compound  method  remark  log10 of the forward rate constant in s⁻¹ (200 °C)  log10 of the forward rate constant in s⁻¹ (300 °C)  log10 of the forward rate constant in s⁻¹ (400 °C)  log10 of the backward rate constant in s⁻¹ (300 °C, per site at unit coverages)
H-transfer step from adsorbed CH<sub>3</sub>CHCHC to the Ru(10-11) surface, CH<sub>3</sub>CHCHC* → CH<sub>2</sub>CHCHC* + H*  harmonic transition-state theory on optB88-vdW//rev-vdW-DF2  the same calculation in rev-vdW-DF2 missed its lab check on barriers  9.4  9.9  10.3  5.7